## rhombohedral K$_{4}$CdBi$_{2}$ (space group R$\bar{3}$m, rhombohedral), neutral Cd vacancy (V$_{Cd}$), 28-atom cell, from the pure elements
MACE-MPA-0 (machine-learned potential) results
defect formation enthalpy ΔH$_{f}$: 0.6 eV

## tetragonal FePt$_{3}$Ni$_{12}$ (space group I4/mmm, tetragonal), neutral Ni-on-Pt antisite defect (Ni$_{Pt}$) (site 1 of 2), 32-atom cell, from the pure elements
r²SCAN results
defect formation enthalpy ΔH$_{f}$: 0.6 eV

## tetragonal YSeF (space group P4/nmm, tetragonal), neutral Se vacancy (V$_{Se}$), 24-atom cell, from the pure elements
MS-B86bl results
remark: doubtful: it includes the strain energy of another functional's geometry
defect formation enthalpy ΔH$_{f}$: 3.8 eV

## ScRhCoIn (space group F-43m), neutral Co vacancy, 32-atom cell, from the pure elements
HSE06 results
remark: doubtful: it includes the strain energy of another functional's geometry
defect formation enthalpy ΔH$_{f}$: 0.2 eV

## rhombohedral In$_{2}$Al$_{5}$P$_{4}$As$_{3}$ (space group R3m, rhombohedral), neutral In vacancy (V$_{In}$) (site 2 of 2), 42-atom cell, from the pure elements
r2SCAN+rVV10 results
remark: doubtful: it includes the strain energy of another functional's geometry
defect formation enthalpy ΔH$_{f}$: 3.1 eV

## PtTeSe$_{4}$, neutral Se vacancy (V$_{Se}$) (next to 1 Pt and 2 Te) in a sheet, 36-atom cell, from the pure elements
r²SCAN results
defect formation enthalpy ΔH$_{f}$: 0.4 eV

## Y5C (space group R-3m), neutral C interstitial, 24-atom cell, Y-rich
BEEF-vdW results
remark: doubtful: it includes the strain energy of another functional's geometry
defect formation enthalpy ΔH$_{f}$: 0.2 eV

## monoclinic Cs$_{2}$AcLaS$_{4}$ (space group P2/m, monoclinic), neutral Cs vacancy (V$_{Cs}$) (site 1 of 2), 32-atom cell, from the pure elements
PBEsol results
defect formation enthalpy ΔH$_{f}$: 3.6 eV

## tetragonal Mg$_{3}$La$_{4}$Zn (space group P4/mmm, tetragonal), neutral Zn-on-La antisite defect (Zn$_{La}$) (14-fold site), 32-atom cell, from the pure elements
SG4 results
remark: doubtful: it includes the strain energy of another functional's geometry
defect formation enthalpy ΔH$_{f}$: 1.1 eV

## orthorhombic La$_{2}$PtAuZn$_{4}$ (space group Amm2, orthorhombic), neutral Pt-on-La antisite defect (Pt$_{La}$) (next to 3 Au and 10 Zn), 32-atom cell, from the pure elements
PBEsol results
defect formation enthalpy ΔH$_{f}$: 1.8 eV

## monoclinic AgInSn (space group P2/m, monoclinic), neutral In-on-Sn antisite defect (In$_{Sn}$), 24-atom cell, from the pure elements
PET-MAD-S 1.6 (machine-learned potential) results
defect formation enthalpy ΔH$_{f}$: -0.2 eV

## triclinic ZrSn$_{3}$SSe$_{7}$ (space group P1, triclinic), neutral S-on-Se antisite defect (S$_{Se}$) (site 1 of 7), 24-atom cell, from the pure elements
rVV10 results
defect formation enthalpy ΔH$_{f}$: -0.5 eV

## monoclinic InGa$_{2}$B$_{2}$Sb$_{5}$ (space group Cm, monoclinic), neutral interstitial Cu (Cu$_{i}$), 30-atom cell, from the pure elements
r²SCAN results
remark: doubtful: it includes the strain energy of another functional's geometry
defect formation enthalpy ΔH$_{f}$: 1.8 eV

## K6MnTe4 (space group P63mc), neutral Te vacancy (8-fold site), 44-atom cell, from the pure elements
r2SCAN+rVV10 results
remark: doubtful: it includes the strain energy of another functional's geometry
defect formation enthalpy ΔH$_{f}$: 4.2 eV

## cesium hexabromouranate(IV) (space group No. 225), neutral Cs monovacancy (V_Cs), 36-site supercell, all Δμ = 0 relative to the elemental phases
SevenNet-0 (machine-learned potential) results
defect formation enthalpy ΔH$_{f}$: 2.6 eV

## trigonal Zr$_{6}$PdTe$_{2}$ (space group P31m, trigonal), neutral Zr vacancy (V$_{Zr}$) (12-fold site), 27-atom cell, from the pure elements
MACE-MPA-0 (machine-learned potential) results
defect formation enthalpy ΔH$_{f}$: 1.5 eV

## trigonal TaW$_{4}$MoN$_{6}$ (space group P3m1, trigonal), neutral W vacancy (V$_{W}$) (site 4 of 4), 48-atom cell, from the pure elements
HSE06 results
remark: doubtful: it includes the strain energy of another functional's geometry
defect formation enthalpy ΔH$_{f}$: 0.4 eV

## monoclinic GaBPSb (space group Cm, monoclinic), neutral B vacancy (V$_{B}$) (site 3 of 3), 24-atom cell, from the pure elements
MACE-MPA-0 (machine-learned potential) results
defect formation enthalpy ΔH$_{f}$: -0.2 eV

## Ta$_{3}$CSe$_{3}$, neutral Se-on-C antisite defect (Se$_{C}$) in a sheet, 28-atom cell, from the pure elements
r²SCAN results
defect formation enthalpy ΔH$_{f}$: 2.7 eV

## monoclinic K$_{2}$TeBr$_{4}$I$_{2}$ (space group C2/m, monoclinic), neutral K vacancy (V$_{K}$), 36-atom cell, from the pure elements
PBEsol results
defect formation enthalpy ΔH$_{f}$: 4.1 eV

## InAlAsSb (space group P-4m2), neutral Sb-on-Al antisite, 32-atom cell, from the pure elements
PBEsol results
defect formation enthalpy ΔH$_{f}$: 1.7 eV

## Mg3Zn8Ga (space group Cm), neutral Zn vacancy (site 2 of 4), 36-atom cell, from the pure elements
OFR2 results
remark: doubtful: it includes the strain energy of another functional's geometry
defect formation enthalpy ΔH$_{f}$: 0.4 eV

## La2Rh4AuAs3 (space group P-4m2), neutral As vacancy (4-fold site), 30-atom cell, from the pure elements
HSE06 results
remark: doubtful: it includes the strain energy of another functional's geometry
defect formation enthalpy ΔH$_{f}$: 2.1 eV

## trigonal Ba$_{6}$RhSb$_{2}$ (space group P31m, trigonal), neutral interstitial N (N$_{i}$), 27-atom cell, from the pure elements
PET-OMAD-S (machine-learned potential) results
defect formation enthalpy ΔH$_{f}$: -1.3 eV